Simulation summary

Within r2SCAN-L, ZrCr2Al4 (I4/mmm) is found to have an electronic density of states near the Fermi level (within about 0.2 eV) of 0.759 states/eV per atom.
Within PBEsol, a (110)-oriented MgFe₄Rh₅ surface (P4/mmm, tetragonal) (6.3 Å slab) is found to have an electronic density of states near the Fermi level (within about 0.2 eV) of 0.863 states/eV per atom, a spin polarisation in the vicinity of the Fermi level of -19.11 % and a largest local spin magnetic moment μ_spin of 3.235 μB.
Within HSE12s, a (101)-oriented Ti₄WGe₃ surface (I4/mcm, tetragonal) (9.0 Å slab) is found to have an electronic density of states near the Fermi level (within about 0.2 eV) of 0.595 states/eV per atom.
Within HSE06, the (100) surface of Pu2Pd2In (P4/mbm) (3.7 Å film) (remark: not the ground state) is found to have an electronic density of states near the Fermi level (within about 0.2 eV) of 0.469 states/eV per atom, a spin polarisation in the vicinity of the Fermi level of 12.96 % and a largest local spin magnetic moment μ_spin of 5.018 μB.
Within PBEsol, a (100) surface slab of Ir₂CoZn (approx. thickness 9 Å, Fe instead of the outermost Co) (remark: doubtful) is found to have an electronic density of states near the Fermi level (within about 0.2 eV) of 1.081 states/eV per atom, a spin polarisation in the vicinity of the Fermi level of -16.45 % and a largest local spin magnetic moment μ_spin of 2.804 μB.
Within r2SCAN, the (110) face of tetratantalum hafnium pentacarbide (HfTa₄C₅) (I4/mmm, tetragonal) (8.9 Å slab) is found to have an electronic density of states near the Fermi level (within about 0.2 eV) of 0.246 states/eV per atom.
Within HSE06, the (010) surface of TaW3 (Immm) (6.7 Å film) (remark: doubtful) is found to have an electronic density of states near the Fermi level (within about 0.2 eV) of 0.726 states/eV per atom.
Within BEEF-vdW, the (100) surface of Sc5SbSe4 (Immm) (11.0 Å film) is found to have an electronic density of states near the Fermi level (within about 0.2 eV) of 0.665 states/eV per atom.
Within MS-B86bl, the (100) surface of Y5SiSe5 (C2/m) (18.2 Å film) is found to have an electronic density of states near the Fermi level (within about 0.2 eV) of 0.290 states/eV per atom.
Within BLYP, a (110)-oriented CaRhN surface (P4/mmm, tetragonal) (7.5 Å slab) is found to have an electronic density of states near the Fermi level (within about 0.2 eV) of 0.426 states/eV per atom.
The (001) surface of Zr2O (P42/mnm) (9.8 Å film) was studied in HSE06, where its electronic density of states near the Fermi level (within about 0.2 eV) equals 0.517 states/eV per atom.
Within PBEsol, the (100) surface of CaLa2Pd2 (P4/mbm) (11.9 Å film) is found to have an electronic density of states near the Fermi level (within about 0.2 eV) of 0.984 states/eV per atom.
a (100)-oriented Co₂NiAl₅ surface (I4mm, tetragonal) (7.9 Å slab) was studied in HSE06, where its electronic density of states near the Fermi level (within about 0.2 eV) equals 0.315 states/eV per atom.
Within r2SCAN, the (110) surface of RhAg3Zn4 (P4/mmm) (4.3 Å film) (remark: doubtful) is found to have an electronic density of states near the Fermi level (within about 0.2 eV) of 0.313 states/eV per atom.
a (112̄0)-oriented BaMgZn₂Ga₂ surface (P3̄m1, trigonal) (6.6 Å slab) was studied in HSE12s, where its electronic density of states near the Fermi level (within about 0.2 eV) equals 0.289 states/eV per atom.
Within HISS, a (100)-oriented Ni₅Ge surface (C2/m, monoclinic) (7.4 Å slab) (remark: doubtful: the run may have ended in a false, metastable or unconverged electronic or spin state) is found to have an electronic density of states near the Fermi level (within about 0.2 eV) of 0.193 states/eV per atom, a spin polarisation in the vicinity of the Fermi level of 25.68 % and a largest local spin magnetic moment μ_spin of 0.943 μB.
Within HSE06, a (101)-oriented Mg₂Au₂Ag surface (P4/mbm, tetragonal) (11.9 Å slab) is found to have an electronic density of states near the Fermi level (within about 0.2 eV) of 0.283 states/eV per atom.
Within HSE06, a (101̄0)-oriented GdCuCd surface (P6̄2m, hexagonal) (19.2 Å slab) is found to have an electronic density of states near the Fermi level (within about 0.2 eV) of 0.588 states/eV per atom, a spin polarisation in the vicinity of the Fermi level of 27.02 % and a largest local spin magnetic moment μ_spin of 7.408 μB.
a (101̄0)-oriented Ca₄RhAg₃ surface (R3̄m, rhombohedral) (7.3 Å slab) was studied in PBEsol (remark: doubtful), where its electronic density of states near the Fermi level (within about 0.2 eV) equals 0.384 states/eV per atom.
Within r2SCAN, a (001)-oriented Ti₂TaSi₆ surface (C222, orthorhombic) (6.5 Å slab) is found to have an electronic density of states near the Fermi level (within about 0.2 eV) of 0.885 states/eV per atom.
Within LDA+U, a (101̄0) surface slab of ordered Ba₀.₅Sr₀.₅ (approx. thickness 11 Å, Eu instead of the outermost Ba) is found to have an electronic density of states near the Fermi level (within about 0.2 eV) of 1.495 states/eV per atom, a spin polarisation in the vicinity of the Fermi level of 5.82 % and a largest local spin magnetic moment μ_spin of 6.832 μB.
Pt₂CuGa (I4/mmm, tetragonal) was studied in HSE06, where its electronic density of states near the Fermi level (within about 0.2 eV) equals 0.197 states/eV per atom and its mean magnitude of the group velocity on the Fermi surface equals 12.28 10⁵ m/s.
Within r2SCAN, a (101)-oriented MgSc₄Al₅ surface (P4/mmm, tetragonal) (6.2 Å slab) is found to have an electronic density of states near the Fermi level (within about 0.2 eV) of 0.817 states/eV per atom.
Within PBEsol, ScZrP2 (R-3m) is found to have an electronic density of states near the Fermi level (within about 0.2 eV) of 0.381 states/eV per atom, a mean magnitude of the group velocity on the Fermi surface of 6.263 10⁵ m/s, a GH of 75.91 GPa, a Hill Young's modulus EH of 189.2 GPa, a single-crystal elastic constant C11 of 222.1 GPa and a single-crystal elastic constant C12 of 62.39 GPa.